{"compound": "platinum nickel silicide PtNi₃Si₄", "space_group": "#6", "method": "GFN1-xTB (tight binding)", "remark": "doubtful: it relaxed to a cell whose proportions differ from the given one's by over 8%", "volume per atom [Å^3/atom]": 14.5}
{"compound": "HfSSe", "system": "nanosheet, with the lattice vectors of PtSSe", "method": "RPBE", "remark": "doubtful", "electron affinity χ [eV]": 4.88}
{"compound": "cubic cesium antimonide", "space_group": "#225", "system": "-3% strain along [110], no Poisson relaxation", "method": "PET-OMat-S (machine-learned potential)", "energy relative to the unstrained structure [meV atom⁻¹]": 2.742, "uniaxial tensile stress (negative in compression) [GPa]": -0.605}
{"compound": "tantalum nickel silicide TaNiSi₂", "space_group": "#25", "method": "PET-OMat-S (machine-learned potential)", "remark": "without LO-TO splitting", "top zone-centre optical mode [1/cm]": 451}
{"compound": "In₆SbAs₂P₃", "space_group": "#157", "system": "ε_biax = -2% in the (0001) plane", "method": "PBE", "lowest zone-center optical phonon frequency (negative if imaginary) [1/cm]": 41.81}
{"compound": "magnesium zinc oxide Mg₂ZnO₃", "space_group": "#156", "system": "ε_biax = -2.4% in the (0001) plane", "method": "r2SCAN", "volume per atom [Å^3/atom]": 11.5}
{"compound": "ruthenium cobalt nickel silicide RuCoNiSi₆", "space_group": "#107", "system": "P = 4.5 GPa", "method": "optB86b-vdW", "computed E_gap [eV]": 0.00}
{"compound": "PtZrSe₂Te₂", "system": "nanosheet, biaxial in-plane strain ε = +3%", "method": "WC", "remark": "doubtful", "valence band maximum below the vacuum level [eV]": 5.06}
{"compound": "cobalt nickel silicide CoNi₂Si₆", "space_group": "#71", "system": "ε_[100] = +1.5%, uniaxial", "method": "PBEsol", "DOS within ~0.2 eV of EF [states/eV per atom]": 0.154, "energy relative to the unstrained structure [meV atom⁻¹]": 1.852, "uniaxial tensile stress (negative in compression) [GPa]": 3.320}
{"compound": "scandium aluminum nitride ScAlN₂", "space_group": "#156", "system": "P = 9 GPa", "method": "PBE", "computed E_gap [eV]": 3.30}
{"compound": "LaAgPbSb", "space_group": "P4/nmm", "system": "+1.5% biaxial strain in the (110) plane", "method": "LDA", "DOS within ~0.2 eV of EF [states/eV per atom]": 0.512, "energy relative to the unstrained structure [meV atom⁻¹]": 4.015, "average in-plane stress (tensile positive) [GPa]": 1.636}
{"compound": "NbSiC₂", "space_group": "#6", "method": "PBE", "DOS within ~0.4 eV of EF [states/eV per atom]": 0.395}
{"compound": "ε-indium monoselenide", "system": "ε_biax = +3% in the (0001) plane", "method": "PBE+D3(BJ)", "εzz (z normal to the (0001) plane) [%]": -2.557}
{"compound": "TiW intermetallic", "space_group": "#65", "system": "ε_biax = +2% in the (001) plane", "method": "revPBE", "volume per atom [Å^3/atom]": 16.7}
{"compound": "Ti₅C₂N₃", "space_group": "#139", "method": "PBE", "volume per atom [Å^3/atom]": 9.8}
{"compound": "NaLaS2", "space_group": "I41/amd", "system": "started as Fdd2", "method": "PBE+D3", "computed minimum direct band gap [eV]": 2.482}
{"compound": "lithium copper lead nitride LiCuPbN₂", "space_group": "#115", "method": "SevenNet-l3i5 (machine-learned potential)", "volume per atom [Å^3/atom]": 13.6}
{"compound": "TaNbGa₆ intermetallic", "space_group": "#123", "system": "ε_biax = +3% in the (001) plane", "method": "r2SCAN", "volume per atom [Å^3/atom]": 16.3}
{"compound": "Si₅Ge₃Sn₂", "space_group": "#160", "method": "LDA", "volume per atom [Å^3/atom]": 22.5}
{"compound": "Mg3Cu5", "space_group": "C222", "system": "+1% uniaxial strain along [001]", "method": "PBEsol", "longest Mg bond length in the first coordination shell [Å]": 2.801, "mean ε_trans [%]": -0.339}
{"compound": "V₃PdHg₈ intermetallic", "space_group": "#123", "method": "optB88-vdW", "net magnetic moment μ [μ_B/atom]": 0.79}
{"compound": "hexagonal lithium antimonide", "space_group": "#194", "method": "GW (G0W0 from PBE)", "computed E_gap [eV]": 1.11, "experiment": "band gap 1.0 eV (hexagonal, n-type)"}
{"compound": "holmium scandium nitride Ho₃ScN₄", "space_group": "#221", "method": "SevenNet-l3i5 (machine-learned potential)", "remark": "not the ground state", "arithmetic mean of the Voigt and Reuss shear moduli [GPa]": 117.2, "VRH Young's modulus [GPa]": 286.1, "elastic constant C11 [GPa]": 323.5, "elastic constant C12 [GPa]": 93.80, "elastic constant C44 [GPa]": 118.8}
{"compound": "CdSn2GeO4", "space_group": "Cm", "system": "at 1.5 GPa", "method": "rev-vdW-DF2", "hole eff. mass (directional harmonic avg.) [mₑ]": 1.543}
{"compound": "CuInOTe", "space_group": "#25", "system": "P = 2 GPa", "method": "RPBE+D3", "computed E_gap [eV]": 0.00}
{"compound": "NiMo intermetallic", "space_group": "#123", "method": "SevenNet-l3i5 (machine-learned potential)", "lowest zone-center optical phonon frequency (negative if imaginary) [1/cm]": 137.5}
{"compound": "lanthanum zinc vanadium oxide La₂ZnVO₆", "space_group": "#148", "method": "PBE+U", "highest spin magnetic moment among all atomic sites [Bohr magnetons]": 0.980}
{"compound": "VSe2", "space_group": "P-3m1", "system": "on the lattice of SnSe2", "method": "LDA", "DOS within ~0.2 eV of EF [states/eV per atom]": 1.180, "electron spin polarization in an energy window around EF [%]": 83.69, "highest spin magnetic moment among all atomic sites [Bohr magnetons]": 1.290}
{"compound": "WMoSe6", "space_group": "Amm2", "method": "vdW-DF-cx", "DOS within ~0.2 eV of EF [states/eV per atom]": 0.455}
{"compound": "HfZr2V2N5", "space_group": "R-3m", "system": "+4.5% biaxial strain in the (11-20) plane", "method": "PBE", "DOS within ~0.2 eV of EF [states/eV per atom]": 0.551}
{"compound": "Co₃Pt₂Cu₃ intermetallic", "space_group": "#115", "system": "ε_[001] = +2.25%, uniaxial", "method": "PBE", "computed E_gap [eV]": 0.00}
{"compound": "rutile titanium dioxide", "space_group": "#136", "system": "ε_biax = +3% in the (110) plane", "method": "HSE06", "computed minimum direct band gap [eV]": 3.346, "experiment": "unstrained TiO2 (rutile, P42/mnm): smallest direct gap 3.2 eV"}